Simulation summary

compound  case  method  remark  mean optical permittivity
P21/c monoclinic phase of Hf0.5Zr0.5O2 with Ga dopants on 3.12% of cation sites and Ta co-dopants on 3.12%  zero pressure, one Hf15Zr15GaTaO64 SQS  hybrid DFT (HSE06)  not checked against measurements  4.40
tetragonal (P42/nmc) HfO2:Ca with Ca at a cation-site fraction of 3.12% and compensating V_O at an O-site fraction of 1.56%  in-plane cell vectors of the polar phase's (111) plane scaled by +2% biaxial strain, own orientation of lowest energy, one special quasi-random Hf31CaO63 cell  DFT (r2SCAN)  not checked against measurements; the tetragonal cell is distorted, and is tetragonal only on average  4.62
ZrO2 in the tetragonal P42/nmc phase with 6.25% lanthanum and 6.25% niobium substitution on the cation sublattice  in-plane cell vectors of the polar phase's (001) plane scaled by 0% biaxial strain, own orientation of lowest energy, one special quasi-random Zr28La2Nb2O64 cell  DFT-PBEsol  not checked against measurements  5.58
m-ZrO2 (P21/c) with 12.5 cat.% Si filling consecutive cation layers one by one along the polar phase's a axis  unstrained Zr28Si4O64 supercell  DFT-PBEsol  not checked against measurements  5.12
monoclinic (P21/c) ZrO2 with Lu on 6.25% of the cation sites and Nb on 6.25% of the cation sites  stress-free, one quasi-random Zr28Lu2Nb2O64 cell  DFT-PBEsol  not checked against measurements  5.37
P21/c monoclinic phase of Hf0.5Zr0.5O2 with N dopants at 6.25% of anion sites and charge-neutralizing O vacancies at 3.12% of sites  zero pressure, one Hf16Zr16O58N4 SQS  r2SCAN+rVV10  not checked against measurements  4.86
layer-ordered aluminum-substituted HfO2 in the polar oIII phase (Pca2_1, 12.5 cat.% dopant filling consecutive cation planes in turn normal to a, compensated by V_O on 3.12% of the O sublattice)  unstrained Hf28Al4O62 supercell  DFT-PBEsol  not checked against measurements  4.85
P42/nmc-phase HfO2 (tetragonal)  pinned to the (111) surface mesh of the polar phase at +1% biaxial strain, own lowest-energy film orientation  r2SCAN+rVV10  not checked against measurements  4.75
P21/c monoclinic phase of HfO2 with La dopants on 3.12% of cation sites and Ta co-dopants on 3.12%  zero pressure, one Hf30LaTaO64 SQS  DFT (r2SCAN)  not checked against measurements  4.58
Gd,Ta-codoped polar orthorhombic HfO2 (Pca2₁) with 3.12% Gd and 3.12% Ta on the cation sites  zero pressure, one Hf30GdTaO64 SQS  DFT (LDA)  not checked against measurements  5.18
manganese-doped ZrO2, monoclinic P21/c polymorph, 9.38% cation-site substitution, 4.69% of O sites vacant as compensation  zero pressure, one Zr29Mn3O61 SQS  r2SCAN+rVV10  not checked against measurements  4.82
tetragonal (P42/nmc) ZrO2 with Y on 12.5% of the cation sites, Ce on 6.25% of the cation sites and compensating vacancies on 3.12% of the O sites  stress-free, one quasi-random Zr26Y4Ce2O62 cell  hybrid DFT (HSE06)  not checked against measurements; the tetragonal cell is distorted, and is tetragonal only on average  4.60
monoclinic (P21/c) HfO2 with Y on 12.5% of the cation sites and compensating vacancies on 3.12% of the O sites, with the dopants clustered on neighbouring sites  stress-free, Hf28Y4O62 cell  r2SCAN+rVV10  not checked against measurements  4.43
polar orthorhombic (Pca21) ZrO2 with Y on 12.5% of the cation sites and W on 6.25% of the cation sites  stress-free, one quasi-random Zr26Y4W2O64 cell  DFT (r2SCAN)  not checked against measurements  4.99
monoclinic (P21/c) ZrO2 with Gd on 12.5% of the cation sites, Ce on 6.25% of the cation sites and compensating vacancies on 3.12% of the O sites  stress-free, one quasi-random Zr26Gd4Ce2O62 cell  DFT (r2SCAN)  not checked against measurements  4.80
polar orthorhombic (Pca21) ZrO2 with Gd on 3.12% of the cation sites and Ta on 3.12% of the cation sites  stress-free, one quasi-random Zr30GdTaO64 cell  DFT (r2SCAN)  not checked against measurements  5.04
polar o-HfO2 with 18.8% of the cations replaced by Ti  zero pressure, one Hf26Ti6O64 SQS  DFT-PBEsol  not checked against measurements  5.59
tetragonal (P42/nmc) HfO2:Nd with Nd at a cation-site fraction of 6.25% and compensating V_O at an O-site fraction of 1.56%  in-plane cell vectors of the polar phase's (111) plane scaled by +2% biaxial strain, own orientation of lowest energy, one special quasi-random Hf30Nd2O63 cell  r2SCAN+rVV10  not checked against measurements; the tetragonal cell is distorted, and is tetragonal only on average  4.67
tetragonal (P42/nmc) ZrO2:Y with Y at a cation-site fraction of 6.25% and compensating V_O at an O-site fraction of 1.56%  zero pressure, one Zr30Y2O63 SQS  DFT (r2SCAN)  -  5.01
polar o-HfO2 with 9.38% of the cations replaced by Ce  zero pressure, one Hf29Ce3O64 SQS  DFT (r2SCAN)  not checked against measurements  4.93
tetragonal (P42/nmc) ZrO2:La with La at a cation-site fraction of 12.5% and compensating V_O at an O-site fraction of 3.12%  in-plane cell vectors of the polar phase's (001) plane scaled by -2% biaxial strain, own orientation of lowest energy, one special quasi-random Zr28La4O62 cell  DFT (LDA)  not checked against measurements  5.47
(La,Y):Hf0.5Zr0.5O2, tetragonal P42/nmc, 3.12% La plus 3.12% Y cation-site substitution with compensating vacancies on 1.56% of O sites  zero pressure, one Hf15Zr15LaYO63 SQS  DFT (r2SCAN)  not checked against measurements; the tetragonal cell is distorted, and is tetragonal only on average; the cell is held, and may deform if free  4.82
monoclinic (P21/c) Hf0.5Zr0.5O2 with Y on 12.5% of the cation sites and Nb on 12.5% of the cation sites  stress-free, one quasi-random Hf12Zr12Y4Nb4O64 cell  r2SCAN+rVV10  not checked against measurements  4.86
N-doped tetragonal (P42/nmc) ZrO2 with N on 3.12% of anion sites and charge-compensating O vacancies on 1.56% of O sites  lattice-matched to the (001) plane of the polar phase at -2% biaxial strain, in its own lowest-energy orientation, Zr32O61N2 supercell  DFT-PBEsol  not checked against measurements  5.71